Calculated properties

r2SCAN+rVV10 shifted to the HSE06 gap predicts that C$_{26}$H$_{31}$NO$_{3}$ [P1] has a refractive index at 589 nm at 56° to the c axis of 1.67, a 589 nm refractive index along an indicatrix axis inclined at 17° to b of 1.69 and a principal refractive index at 589 nm (39° from a) of 1.77.

r2SCAN+rVV10 shifted to the HSE06 gap gives FrAgPaSe3 [Cmcm] a refractive index along the a axis at 589 nm of 2.42, a refractive index n along [010] at λ = 589 nm of 2.23 and a real part of the refractive index for E ∥ c at 589 nm of 2.44.

r2SCAN+rVV10 shifted to the HSE06 gap gives Cs$_{6}$Br$_{2}$ClF$_{3}$ [C2/m] a refractive index n along [010] at λ = 589 nm of 1.62, a principal refractive index at 589 nm (50° from a) of 1.62 and a refractive index at 589 nm at 34° to the c axis of 1.65.

r2SCAN+rVV10 shifted to the HSE06 gap gives CsAcSnS4 [P21/m] a refractive index at 589 nm at 35° to the c axis of 2.19, a refractive index n along [010] at λ = 589 nm of 2.23 and a principal refractive index at 589 nm (17° from a) of 2.28.

r2SCAN shifted to the HSE06 gap gives Ba$_{2}$Ru$_{7}$O$_{18}$ [P$\bar{1}$] a n(589 nm) nearly ⊥ bc of 3.05, a 589 nm refractive index along an indicatrix axis inclined at 3° to b of 3.76 and a n(589 nm) nearly ⊥ ab of 4.17.

r2SCAN shifted to the HSE06 gap predicts that NaAg$_{2}$AsS$_{4}$ [I$\bar{4}$2m] has an ordinary-ray index of refraction at a wavelength of 589 nm of 2.64 and a real part of the refractive index for E ∥ c at 589 nm of 2.69.

r2SCAN shifted to the HSE06 gap + spin-orbit coupling gives KCa2BiCl8 [P2/m] a refractive index at 589 nm at 24° to the c axis of 1.87, a refractive index n along [010] at λ = 589 nm of 1.89 and a principal refractive index at 589 nm (24° from a) of 1.89.

r2SCAN shifted to the HSE06 gap gives Sr$_{3}$Al$_{2}$HfO$_{8}$ [P$\bar{3}$m1] an ordinary-ray index of refraction at a wavelength of 589 nm of 1.83 and a real part of the refractive index for E ∥ c at 589 nm of 1.87.

r2SCAN shifted to the HSE06 gap predicts that Ac(CN2)I [P21/m] has a refractive index n along [010] at λ = 589 nm of 2.06, a n(589 nm) nearly ⊥ ab of 2.16 and a principal refractive index at 589 nm (9° from a) of 2.55.

r2SCAN+U shifted to the HSE06 gap gives FeAsO$_{2}$Cl [P2$_{1}$/m] a n(589 nm) nearly ⊥ bc of 2.02, a refractive index at 589 nm at 5° to the c axis of 2.12 and a refractive index n along [010] at λ = 589 nm of 2.15.

r2SCAN+rVV10 shifted to the HSE06 gap predicts that C$_{6}$H$_{8}$Cl$_{2}$O$_{4}$Pb$_{2}$ [P2$_{1}$/c] has an index of refraction for 589 nm light polarized perpendicular to the bc-plane of 1.91, a refractive index n along [010] at λ = 589 nm of 1.93 and a real part of the refractive index for E ∥ c at 589 nm of 2.08.

r2SCAN+rVV10 shifted to the HSE06 gap predicts that Si2NCl5 [P21/c] has a refractive index at 589 nm at 42° to the c axis of 1.62, a refractive index n along [010] at λ = 589 nm of 1.69 and a principal refractive index at 589 nm (21° from a) of 1.70.

r2SCAN+rVV10 shifted to the HSE06 gap gives SnNbCl$_{6}$ [C2/m] a principal refractive index at 589 nm (46° from a) of 1.72, a refractive index n for 589 nm light polarised nearly perpendicular to (010) of 1.99 and a refractive index at 589 nm at 31° to the c axis of 2.16.

r2SCAN+rVV10 shifted to the HSE06 gap predicts that Rb3Li2PbCl9 [P-3m1] has an ordinary-ray index of refraction at a wavelength of 589 nm of 1.91 and a real part of the refractive index for E ∥ c at 589 nm of 2.21.

r2SCAN shifted to the HSE06 gap gives AgBi2TaO6 [P21/c] a principal refractive index at 589 nm (19° from a) of 2.37, a refractive index n along [010] at λ = 589 nm of 2.42 and a refractive index at 589 nm at 48° to the c axis of 2.47.

r2SCAN+rVV10 shifted to the HSE06 gap predicts that BiAsO$_{3}$ [P2$_{1}$/m] has a refractive index along the a axis at 589 nm of 2.21, a RI (λ = 589 nm, ⊥ ab plane) of 2.28 and a refractive index n along [010] at λ = 589 nm of 2.34.

r2SCAN+rVV10 shifted to the HSE06 gap gives Sn2SeS3 [Pm] a n(589 nm) nearly ⊥ bc of 2.99, a refractive index at 589 nm at 6° to the c axis of 3.06 and a refractive index n along [010] at λ = 589 nm of 3.08.

r2SCAN+U shifted to the HSE06 gap gives Ba$_{2}$LaMoO$_{6}$ [P2$_{1}$/c] a RI (λ = 589 nm, ⊥ ab plane) of 1.65, a refractive index n along [010] at λ = 589 nm of 1.94 and a refractive index along the a axis at 589 nm of 1.96.

r2SCAN+U+rVV10 shifted to the HSE06 gap predicts that Cr$_{3}$TeI$_{7}$ [P3m1] has an ordinary-ray index of refraction at a wavelength of 589 nm of 3.29 and a real part of the refractive index for E ∥ c at 589 nm of 3.36.

r2SCAN shifted to the HSE06 gap predicts that MgCrVS4 [Imma] has a refractive index along the a axis at 589 nm of 2.55, a refractive index n along [010] at λ = 589 nm of 2.81 and a real part of the refractive index for E ∥ c at 589 nm of 2.92.

r2SCAN+rVV10 shifted to the HSE06 gap gives RbSrAsCl6 [P312] an ordinary-ray index of refraction at a wavelength of 589 nm of 1.88 and a real part of the refractive index for E ∥ c at 589 nm of 1.86.

r2SCAN+rVV10 shifted to the HSE06 gap gives Cs$_{4}$Ag$_{6}$S$_{5}$ [P31m] an ordinary-ray index of refraction at a wavelength of 589 nm of 2.22 and a real part of the refractive index for E ∥ c at 589 nm of 2.14.

r2SCAN shifted to the HSE06 gap predicts that Na$_{3}$Cr$_{2}$PuS$_{6}$ [C2/m] has a n(589 nm) nearly ⊥ ab of 2.43, a refractive index n along [010] at λ = 589 nm of 3.34 and a principal refractive index at 589 nm (3° from a) of 3.56.

r2SCAN shifted to the HSE06 gap predicts that KCrH$_{4}$ [P$\bar{1}$] has a 589 nm refractive index along an indicatrix axis inclined at 27° to b of 1.73, a refractive index at 589 nm at 52° to the c axis of 1.83 and a principal refractive index at 589 nm (7° from a) of 2.00.